## Ru3Zn2Si (Cmmm), on the lattice of Ru3Al2Si
r2SCAN results
remark: without LO-TO splitting
highest-frequency Γ mode without LO–TO splitting: 389 cm-1